1. ZrPbO3 (space group Amm2, #38): r2SCAN meta-GGA mean electron effective mass 0.36 m_e
2. ordered CaMo0.5W0.5O4 (space group I-4, #82), 1/1 SL: MVS (remark: doubtful) mean electron effective mass 3.97 m_e